Simulation summary

| Formula | Symmetry | System | Theory | Remark | Result |
|---|---|---|---|---|---|
| SmOBr | P4/nmm | - | r2SCAN+D3(BJ) | - | maximum local spin moment 4.878 Bohr magnetons |
| LaGdTa₂O₈ | P1̄ | superlattice with 2/2 periodicity | HSE | - | maximum local spin moment 6.845 Bohr magnetons |
| chromium sulfide chloride | - | two-dimensional (2D) nanosheet, 180°-twisted bilayer, Cl-on-Cr stacking | r2SCAN+rVV10+SOC | - | maximum local spin moment 3.087 Bohr magnetons; maximum absolute site-resolved orbital moment m_orb 0.015 Bohr magnetons |
| rutile VO2 | P42/mnm | - | HSE | - | maximum local spin moment 0.893 Bohr magnetons |
| Sr₂VO₃ | P3̄m1 | - | GGA-PBEsol | not the ground state | maximum local spin moment 2.236 Bohr magnetons |
| PrSCl | P4/nmm | - | M06-SX | - | maximum local spin moment 1.908 Bohr magnetons |
| Zr₄Mn₃Rh | P4/mmm | - | LDA | doubtful: the result may owe much to the strain of another method's geometry | maximum local spin moment 1.349 Bohr magnetons |
| neptunyl(VI) fluoride | - | two-dimensional (2D) nanosheet, bilayer, parallel stacking, O over O | HSE | - | maximum local spin moment 1.121 Bohr magnetons |